Computed values

samarium aluminum hydride (Sm2Al6H) (#38) by DFT (r2SCAN) => density 4.69 g/cm3, DOS at EF 0.141 per eV per atom
Al-doped 4H-SiC (10^17 cm⁻³) grown at 1400 °C with an anion share of 0.7 by our DFT code (r2SCAN) (remark: an upper limit) => common logarithm of the compensating charge per cubic centimetre 12
ZrN/HfO2 (1.8 nm)/SiO2 (0.7 nm) stack with 1 Ti in the cap plane, 3 vacancies in the oxygen plane and 4 vacancies in the contact plane by Tsu-Esaki tunnelling with the PBEsol/HSE06 barrier and PBEsol band mass => log₁₀ of the leakage current density through the gate stack -2.50 A/cm²
Na4SiO4 (#15) by hybrid DFT (HSE06) => calculated bandgap energy 4.91 eV
Zn3Te2Se (#156) by r2SCAN+rVV10 => volume per atom 26.2 Å³ per atom
DyNiIn (P-62m), (10-11) surface, no spin by DFT (r2SCAN) => surface energy γ 1.35 J m⁻²
intermetallic Ra2PdAu (#11) by DFT (r2SCAN) => magnetic moment per atom 0.00 μB per atom
lithium magnesium tantalum oxide (Li3Mg2TaO6) (#12) by DFT (r2SCAN) => magnetic moment per atom 0.00 μB per atom
Y2CuO2Cl3 (P3m1), (11-20) surface by r2SCAN+rVV10 => surface energy γ 0.72 J m⁻²
thorium copper germanide (ThCuGe) (#194) by DFT (r2SCAN) => density 9.77 g/cm3, cohesive energy Ec 5.25 eV/atom
La2ZnPtO6 (R-3) by DFT (r2SCAN) => volume per atom 12.5 Å³ per atom
NbO2Br (#63) by r2SCAN+rVV10 => formation energy -2.37 eV/atom
K2SiS3 (#12) by hybrid DFT (HSE06) => calculated bandgap energy 3.79 eV
lead cadmium bromide (PbCdBr3) (#148) by DD-RSH-CAM with spin-orbit coupling => offset of the lowest direct gap above the band gap calculated with DD-RSH-CAM 0.06 eV
titanium technetium osmium nitride (TiTc4OsN2) (#187), (10-12)-oriented surface by DFT (r2SCAN) => surface energy γ 2.96 J m⁻²
NpCoSb2 (P4/nmm) by DFT (r2SCAN) => volume per atom 22.9 Å³ per atom
GaAs, doped with 10^18.5 cm⁻³ Mg, grown at 850 °C with anion share 0.5 by VASP (PBEsol with hybrid band edges) (remark: in holes, at the solubility limit) => log10 of the doping limit in cm⁻³ 18.80
intermetallic Th2Ni2In(110) slab (#127), ISPIN = 1 by r2SCAN+rVV10 => surface energy γ 1.69 J m⁻²
KSc2F7 (Cmmm), (110) surface by DFT (r2SCAN) => surface energy γ 0.37 J m⁻²
Zn4SiTe6 (#21), H interstitial (H_i) by r2SCAN+rVV10, against HSE06's band edges => donor ionization energy ΔED from the conduction band edge 0.94 eV, acceptor ionization energy 0.90 eV, depth ΔE of the deepest defect level from the closer of Ec and Ev 0.90 eV
barium lanthanum magnesium oxide (BaLa2MgO5) (#140) by DFT (r2SCAN) => density 6.21 g/cm3, formation energy ΔEcp relative to the most competing phases 28 meV atom⁻¹, cohesive energy Ec 6.17 eV/atom
LaPdSi2 (Cmcm) by DFT (PBE) => magnetic moment per atom 0.00 μB per atom
ZnIrLaGeSb (#129) by DFT (r2SCAN) => density 9.14 g/cm3, cohesive energy Ec 4.54 eV/atom, DOS at EF 0.333 per eV per atom
1T-SnSe2 (P-3m1) by r2SCAN+rVV10 => sliding barrier ΔE_slide 2.19 meV/Å², barrier height for layer gliding (at the higher-barrier gap where there are two) 2.19 meV/Å²